- TiW$_{2}$NbSe$_{8}$ [P-6m2], substitutional indium on the tungsten site (In$_{W}$), x_In = 12.5%: optPBE-vdW density of states within about 0.4 eV of the Fermi level 0.516 states/eV per atom
- As$_{8}$Te$_{3}$ [C2/m]: r2SCAN+D3(BJ) (remark: doubtful: the average over energy may be far from the value at the Fermi level itself, and can even change the other way) density of states within about 0.4 eV of the Fermi level 0.194 states/eV per atom
- CaGe$_{2}$P$_{2}$ [R-3m], neutral interstitial germanium (Ge$_{i}$), 35-atom host supercell: HSE06 density of states within about 0.4 eV of the Fermi level 0.140 states/eV per atom
- NiCuSn$_{2}$ [Pmma]: r2SCAN density of states within about 0.4 eV of the Fermi level 0.461 states/eV per atom
- CoAu$_{3}$Al$_{6}$ [P3m1], substitutional copper on the gold site (Cu$_{Au}$) (next to 7 Al), 1-in-12 replacement: BEEF-vdW density of states within about 0.4 eV of the Fermi level 0.263 states/eV per atom
- hexagonal zirconium(II) oxide [P-62m], substitutional cobalt on the zirconium site (Co$_{Zr}$) (3-fold site), 1-in-18 replacement: PBEsol density of states within about 0.4 eV of the Fermi level 0.248 states/eV per atom
- La2Ir3CuAl4 [C222], neutral Cu-on-La antisite, 30-atom cell: rev-vdW-DF2 density of states within about 0.4 eV of the Fermi level 0.589 states/eV per atom
- La$_{8}$Bi$_{4}$SbTe$_{3}$ [R-3m], neutral lanthanum vacancy (V$_{La}$) (next to 3 Bi and 3 Te), 32-atom host supercell: HSE06 density of states within about 0.4 eV of the Fermi level 0.240 states/eV per atom
- IrPdNi₂Si₂ [#99], Al at the Si position (Al_Si) (next to 1 Ir, 4 Ni and 4 Pd), 1 in 8: PBEsol density of states within about 0.4 eV of the Fermi level 0.459 states/eV per atom
- Pd$_{4}$Cd$_{2}$Ag$_{3}$ [Immm]: r2SCAN density of states within about 0.4 eV of the Fermi level 0.354 states/eV per atom, energy of mixing from Pd4Ag5 and Pd4Cd5 in the I4/mmm structure -32.45 meV/atom
- MgZr$_{2}$Ti [P4/mmm], neutral interstitial titanium (Ti$_{i}$), 36-atom host supercell: SOGGA density of states within about 0.4 eV of the Fermi level 0.970 states/eV per atom
- MnFeBr4 [R-3m]: LDA density of states within about 0.4 eV of the Fermi level 0.593 states/eV per atom, spin polarisation near the Fermi level -87.08 %, largest spin moment on one atom 4.340 μB
- Zr$_{6}$SnBi$_{2}$ [P31m], neutral zirconium vacancy (V$_{Zr}$) (11-fold site), 27-atom host supercell: HSE06 density of states within about 0.4 eV of the Fermi level 0.354 states/eV per atom
- Ir$_{2}$PtCuAl$_{8}$ [P422], substitutional iron on the copper site (Fe$_{Cu}$), 1-in-4 replacement: GAM density of states within about 0.4 eV of the Fermi level 0.442 states/eV per atom
- BaIr$_{2}$BP [I4mm], substitutional gallium on the boron site (Ga$_{B}$), 1-in-5 replacement: PBEsol density of states within about 0.4 eV of the Fermi level 0.280 states/eV per atom
- Ba3Fe2InO9 [P-3m1], neutral Fe vacancy, 30-atom cell: r2SCAN+rVV10 density of states within about 0.4 eV of the Fermi level 0.279 states/eV per atom, largest spin moment on one atom 2.626 μB
- Zr$_{4}$InC$_{2}$S [P-6m2], neutral antisite zirconium on the indium sublattice (Zr$_{In}$), 32-atom host supercell: HSE06 density of states within about 0.4 eV of the Fermi level 0.326 states/eV per atom
- TiMo$_{2}$Se$_{6}$ [P3m1], substitutional tellurium on the selenium site (Te$_{Se}$) (site 6 of 6), 1-in-24 replacement: HISS (remark: doubtful: the average over energy may be far from the value at the Fermi level itself, and can even change the other way) density of states within about 0.4 eV of the Fermi level 0.073 states/eV per atom
- BaGa$_{3}$Si [I4mm], neutral gallium vacancy (V$_{Ga}$) (5-fold site), 45-atom host supercell: HSE06 density of states within about 0.4 eV of the Fermi level 0.234 states/eV per atom
- Co3CuAl4 [P4/mmm], neutral Cu-on-Al antisite (8-fold site), 32-atom cell: HSEsol density of states within about 0.4 eV of the Fermi level 0.200 states/eV per atom
- ordered Hf$_{0.5}$Ti$_{0.5}$F$_{3}$ [Fm-3m], substitutional oxygen on the fluorine site (O$_{F}$), x_O = 16.7%: PBEsol density of states within about 0.4 eV of the Fermi level 0.298 states/eV per atom, spin polarisation near the Fermi level 91.00 %, net spin moment of the cell 1 μB, largest spin moment on one atom 0.675 μB
- Sr$_{3}$Ga$_{2}$Al$_{2}$ [C2/m], substitutional zinc on the aluminum site (Zn$_{Al}$), 1-in-8 replacement: PBEsol density of states within about 0.4 eV of the Fermi level 0.691 states/eV per atom
- Y7Pt2Se2 [Imm2], neutral Y vacancy (next to 2 Pt and 2 Se), 33-atom cell: HISS density of states within about 0.4 eV of the Fermi level 0.554 states/eV per atom
- LuY$_{2}$Fe$_{3}$Co$_{6}$ [R-3m]: PBEsol density of states within about 0.4 eV of the Fermi level 1.079 states/eV per atom, spin polarisation near the Fermi level -36.83 %, largest spin moment on one atom 2.372 μB